First-principles data

crystal; system; theory; remark; result
two-atom system of uncharged I and Ba in free space; lowest electronic state found, head-on collision, vs. center-of-mass energy; scalar-relativistic CCSD(T); "not checked against measurements; less sure, as one determinant describes the pair poorly"; classical turning point at 1000 eV 0.755 Å
two-atom system of uncharged Mg and Bi in free space; lowest electronic state found, head-on collision, vs. center-of-mass energy; scalar-relativistic CCSD(T); "not checked against measurements; lacks spin-orbit coupling, which matters here"; "classical turning point at 1 eV 2.225 Å; classical turning point at 3 eV 1.995 Å; classical turning point at 10 eV 1.684 Å; classical turning point at 30 eV 1.375 Å; classical turning point at 100 eV 1.065 Å"
two-atom system of uncharged Li and Se in free space; lowest electronic state found, head-on collision, vs. center-of-mass energy; scalar-relativistic MP2; not checked against measurements; "classical turning point at 1000 eV 0.2793 Å; classical turning point at 3000 eV 0.1656 Å"
two-atom system of uncharged Ga and In in free space; lowest electronic state found, head-on collision, vs. center-of-mass energy; scalar-relativistic r2SCAN; not checked against measurements; "classical turning point at 1 eV 1.969 Å; classical turning point at 3 eV 1.842 Å; classical turning point at 10 eV 1.621 Å; classical turning point at 30 eV 1.379 Å; classical turning point at 100 eV 1.115 Å; classical turning point at 300 eV 0.882 Å"
two-atom system of uncharged Ba and W in free space; lowest electronic state found, head-on collision, vs. center-of-mass energy; scalar-relativistic LDA; not checked against measurements; "classical turning point at 300 eV 1.008 Å; classical turning point at 1000 eV 0.756 Å; classical turning point at 3000 eV 0.559 Å"
two-atom system of uncharged He and Be in free space; lowest electronic state found, head-on collision, vs. center-of-mass energy; scalar-relativistic LDA; not checked against measurements; "classical turning point at 1 eV 1.597 Å; classical turning point at 3 eV 1.109 Å; classical turning point at 10 eV 0.783 Å; classical turning point at 30 eV 0.561 Å; classical turning point at 100 eV 0.3441 Å; classical turning point at 300 eV 0.1823 Å"
two-atom system of uncharged Rb and Pb in free space; lowest electronic state found, head-on collision, vs. center-of-mass energy; scalar-relativistic ωB97M-V; "not checked against measurements; lacks spin-orbit coupling, which matters here"; "classical turning point at 1 eV 2.474 Å; classical turning point at 3 eV 2.245 Å; classical turning point at 10 eV 1.910 Å; classical turning point at 30 eV 1.592 Å; classical turning point at 100 eV 1.256 Å"
two-atom system of uncharged C and Ir in free space; lowest electronic state found, head-on collision, vs. center-of-mass energy; scalar-relativistic CCSD(T); not checked against measurements; "classical turning point at 300 eV 0.647 Å; classical turning point at 1000 eV 0.445 Å; classical turning point at 3000 eV 0.2967 Å"
two-atom system of uncharged Cu and Bi in free space; lowest electronic state found, head-on collision, vs. center-of-mass energy; scalar-relativistic PBE0; "not checked against measurements; lacks spin-orbit coupling, which matters here"; "classical turning point at 1 eV 1.923 Å; classical turning point at 3 eV 1.821 Å; classical turning point at 10 eV 1.632 Å; classical turning point at 30 eV 1.412 Å; classical turning point at 100 eV 1.150 Å"
two-atom system of uncharged O and Tl in free space; lowest electronic state found, head-on collision, vs. center-of-mass energy; scalar-relativistic CCSD(T); not checked against measurements; "classical turning point at 1000 eV 0.503 Å; classical turning point at 3000 eV 0.3384 Å"
two-atom system of uncharged Te and I in free space; lowest electronic state found, head-on collision, vs. center-of-mass energy; scalar-relativistic ωB97M-V; not checked against measurements; "classical turning point at 1 eV 2.146 Å; classical turning point at 3 eV 2.051 Å; classical turning point at 10 eV 1.861 Å; classical turning point at 30 eV 1.615 Å; classical turning point at 100 eV 1.297 Å; classical turning point at 300 eV 1.020 Å"
an isolated pair of neutral P and I atoms; lowest electronic state found, head-on collision, by centre-of-mass energy; scalar-relativistic ωB97M-V; not checked against measurements; "classical turning point at 1000 eV 0.573 Å; classical turning point at 3000 eV 0.3844 Å"
an isolated pair of neutral Mo and In atoms; lowest electronic state found, head-on collision, by centre-of-mass energy; scalar-relativistic MP2; "not checked against measurements; less sure, as one determinant describes the pair poorly"; "classical turning point at 10 eV 1.777 Å; classical turning point at 30 eV 1.506 Å"
two-atom system of uncharged Ag and Cs in free space; lowest electronic state found, head-on collision, vs. center-of-mass energy; scalar-relativistic MP2; not checked against measurements; "classical turning point at 1000 eV 0.731 Å; classical turning point at 3000 eV 0.527 Å"
two-atom system of uncharged Ga and Ag in free space; lowest electronic state found, head-on collision, vs. center-of-mass energy; scalar-relativistic r2SCAN; not checked against measurements; "classical turning point at 1000 eV 0.625 Å; classical turning point at 3000 eV 0.4527 Å"
an isolated pair of neutral Zr and Xe atoms; lowest electronic state found, head-on collision, by centre-of-mass energy; scalar-relativistic PBE0; not checked against measurements; "classical turning point at 1 eV 2.487 Å; classical turning point at 3 eV 2.241 Å; classical turning point at 10 eV 1.923 Å; classical turning point at 30 eV 1.615 Å; classical turning point at 100 eV 1.277 Å; classical turning point at 300 eV 0.977 Å"
two-atom system of uncharged Mo and Cd in free space; lowest electronic state found, head-on collision, vs. center-of-mass energy; scalar-relativistic ωB97M-V; not checked against measurements; "classical turning point at 1 eV 2.323 Å; classical turning point at 3 eV 2.103 Å; classical turning point at 10 eV 1.803 Å; classical turning point at 30 eV 1.504 Å; classical turning point at 100 eV 1.184 Å; classical turning point at 300 eV 0.931 Å"
two-atom system of uncharged Cu and I in free space; lowest electronic state found, head-on collision, vs. center-of-mass energy; scalar-relativistic LDA; not checked against measurements; "classical turning point at 1000 eV 0.635 Å; classical turning point at 3000 eV 0.456 Å"
an isolated pair of neutral Ru and I atoms; lowest electronic state found, head-on collision, by centre-of-mass energy; scalar-relativistic CCSD(T); not checked against measurements; "classical turning point at 1 eV 1.958 Å; classical turning point at 3 eV 1.879 Å; classical turning point at 10 eV 1.715 Å; classical turning point at 30 eV 1.502 Å; classical turning point at 100 eV 1.232 Å; classical turning point at 300 eV 0.974 Å"
two-atom system of uncharged He and Re in free space; lowest electronic state found, head-on collision, vs. center-of-mass energy; scalar-relativistic r2SCAN; "not checked against measurements; lacks spin-orbit coupling, which matters here"; "classical turning point at 1 eV 1.920 Å; classical turning point at 3 eV 1.524 Å; classical turning point at 10 eV 1.160 Å; classical turning point at 30 eV 0.916 Å; classical turning point at 100 eV 0.667 Å"
an isolated pair of neutral Ge and Br atoms; lowest electronic state found, head-on collision, by centre-of-mass energy; scalar-relativistic r2SCAN; not checked against measurements; "classical turning point at 1 eV 1.749 Å; classical turning point at 3 eV 1.681 Å; classical turning point at 10 eV 1.532 Å; classical turning point at 30 eV 1.324 Å; classical turning point at 100 eV 1.051 Å; classical turning point at 300 eV 0.816 Å"
two-atom system of uncharged Br and Pd in free space; lowest electronic state found, head-on collision, vs. center-of-mass energy; scalar-relativistic PBE0; not checked against measurements; "classical turning point at 1000 eV 0.649 Å; classical turning point at 3000 eV 0.4645 Å"
an isolated pair of neutral Mg and Te atoms; lowest electronic state found, head-on collision, by centre-of-mass energy; scalar-relativistic LDA; not checked against measurements; "classical turning point at 1 eV 1.881 Å; classical turning point at 3 eV 1.779 Å; classical turning point at 10 eV 1.571 Å; classical turning point at 30 eV 1.303 Å; classical turning point at 100 eV 1.008 Å; classical turning point at 300 eV 0.774 Å"
two-atom system of uncharged Cd and Pt in free space; lowest electronic state found, head-on collision, vs. center-of-mass energy; scalar-relativistic CCSD(T); not checked against measurements; classical turning point at 300 eV 0.997 Å